At the DFT-r2SCAN level, a neutral Sb vacancy in Cs3Rb2CuSb2 (space group R-3m) (32-atom cell, from the pure elements) shows a formation energy E_f of 4.0 eV. At the r2SCAN+D3(BJ) level, neutral interstitial K in AuKCl4 (space group P21/c) (24-atom supercell, elemental reference states) (remark: doubtful: it includes the strain energy of another functional's geometry) shows a formation energy E_f of -2.9 eV. According to BEEF-vdW, a neutral F interstitial in Si5C (space group Cmc21) (supercell size: 60 atoms, chemical potential limit: C-rich) (remark: doubtful: it includes the strain energy of another functional's geometry) has a formation energy E_f of -3.1 eV. According to DFT-PBEsol, a neutral O interstitial in CrCoP2 (space group Pmc21) (32-atom supercell, elemental reference states) (remark: doubtful) has a formation energy E_f of 1.7 eV. According to DFT-PBEsol, a neutral N vacancy (next to 2 Al and 2 In) in Al4InN5 (space group Imm2) (50-atom supercell, elemental reference states) has a formation energy E_f of 3.1 eV. At the DFT-r2SCAN level, a neutral Cl vacancy (8-fold site) in alpha-Gd2NCl3 (24-atom supercell, elemental reference states) (remark: doubtful: it includes the strain energy of another functional's geometry) shows a formation energy E_f of 4.4 eV. According to DFT-PBEsol, neutral interstitial Pd in In2Pd (space group I4/mcm) (supercell size: 24 atoms, chemical potential limit: In-rich) has a formation energy E_f of 1.8 eV. According to DFT-PBEsol, a neutral P vacancy in RhMnBaP2 (space group I-4m2) (25-atom supercell, elemental reference states) has a formation energy E_f of 3.6 eV. According to DFT-HSE06, neutral Ta on the Ru site in Fe3RuTa2 (space group P63/mmc) (36-atom supercell, elemental reference states) (remark: doubtful: it includes the strain energy of another functional's geometry) has a formation energy E_f of 0.9 eV. At the DFT-HSE06 level, a neutral Ta vacancy in Pd6TaCa (space group P4/mmm) (32-atom supercell, elemental reference states) (remark: doubtful: it includes the strain energy of another functional's geometry) shows a formation energy E_f of 3.9 eV. At the DFT-PBEsol level, a neutral Ga vacancy (site 2 of 4) in Al2Ga4P3Sb3 (space group P3m1) (36-atom supercell, elemental reference states) shows a formation energy E_f of 1.5 eV. At the DFT-r2SCAN level, a neutral O vacancy (next to 2 Hf and 1 Sn) in Hf2SnSrO6 (space group R3) (30-atom supercell, elemental reference states) shows a formation energy E_f of 5.7 eV. According to DFT-PBEsol, a neutral Ge vacancy (site 1 of 3) in La2NiAu3Ge4 (space group P-4m2) (30-atom cell, from the pure elements) has a formation energy E_f of 0.7 eV. At the r2SCAN+D4+SOC level, a neutral In vacancy (site 1 of 3) in In3Al5P6Sb2 (space group Cm) (48-atom cell, from the pure elements) (remark: doubtful: it includes the strain energy of another functional's geometry) shows a formation energy E_f of 3.6 eV. At the DFT-PBEsol level, a neutral Ag vacancy in Ag2SrTe2 (space group I4/mmm) (25-atom supercell, elemental reference states) shows a formation energy E_f of 0.4 eV. At the DFT-r2SCAN level, neutral interstitial Al in Al4Ag3 (space group R3) (supercell size: 28 atoms, chemical potential limit: Al-rich) shows a formation energy E_f of 2.4 eV. At the r2SCAN+rVV10 level, a neutral Ga vacancy in GaN (space group P42/mnm) (supercell size: 32 atoms, chemical potential limit: Ga-rich) shows a formation energy E_f of 7.5 eV. According to DFT-PBEsol, a neutral Nb vacancy (next to 3 Nb and 5 W) in Nb11W5 (space group Pm-3m) (32-atom cell, W-rich) has a formation energy E_f of 4.0 eV. At the MACE-MPA-0 (machine-learned potential) level, neutral Sb on the In site (site 6 of 6) in GaIn6Sb7 (space group P1) (28-atom supercell, elemental reference states) shows a formation energy E_f of 1.0 eV. According to DFT-PBEsol, a neutral Cu vacancy in Cu3Pd2Ba (space group P6/mmm) (36-atom supercell, elemental reference states) has a formation energy E_f of 1.0 eV. According to PBEsol+D3, a neutral Sn vacancy (site 3 of 3) in Zn2Sn3MgO6 (space group Cm) (24-atom supercell, elemental reference states) (remark: doubtful: it includes the strain energy of another functional's geometry) has a formation energy E_f of 4.8 eV. According to WC, a neutral As vacancy in SnAu2Ba2As (space group P-6m2) (24-atom supercell, elemental reference states) (remark: doubtful: it includes the strain energy of another functional's geometry) has a formation energy E_f of 2.5 eV. According to TM, a neutral Hf vacancy in Hf2Mn3Ge (space group R-3m) (24-atom cell, from the pure elements) (remark: doubtful: it includes the strain energy of another functional's geometry) has a formation energy E_f of 4.2 eV. At the DFT-PBEsol level, a neutral Pd-on-Ag antisite in SrPdAg4 (space group F-43m) (24-atom cell, from the pure elements) shows a formation energy E_f of -0.3 eV. At the rev-vdW-DF2 level, a neutral Te vacancy (next to 6 Sn) in Sn3InTe4 (space group P4/mmm) (32-atom supercell, elemental reference states) (remark: doubtful: it includes the strain energy of another functional's geometry) shows a formation energy E_f of 1.5 eV. At the WC level, a neutral I vacancy (site 1 of 4) in CdI3 (space group C2) (supercell size: 32 atoms, chemical potential limit: Cd-rich) (remark: doubtful: it includes the strain energy of another functional's geometry) shows a formation energy E_f of 1.2 eV. At the PET-OMAD-S (machine-learned potential) level, a neutral Te vacancy (site 1 of 2) in Y8BTe4S3 (space group R-3m) (32-atom cell, from the pure elements) shows a formation energy E_f of 3.5 eV. According to DFT-r2SCAN, a neutral Ge vacancy in RuCoSrGe2 (space group I-4m2) (25-atom supercell, elemental reference states) has a formation energy E_f of 3.1 eV. According to DFT-HSE06, a neutral O vacancy (next to 1 Cu, 2 Ga and 1 Sn) in CuSn2GaO4 (space group C2/m) (32-atom cell, from the pure elements) (remark: doubtful: it includes the strain energy of another functional's geometry) has a formation energy E_f of 4.0 eV. According to r2SCAN+SOC, neutral Al on the Ca site in AlRh3Ca2 (space group R-3m) (24-atom supercell, elemental reference states) has a formation energy E_f of 0.4 eV. According to r2SCAN+D3(BJ)-ATM, neutral Ta on the Ti site in MoTaTi2S8 (space group Imm2) (24-atom supercell, elemental reference states) has a formation energy E_f of 0.6 eV. According to DFT-PBEsol, neutral Ga on the Zn site (site 1 of 3) in Ga3Zn4Sr2Ge (space group C222) (30-atom supercell, elemental reference states) has a formation energy E_f of -0.4 eV.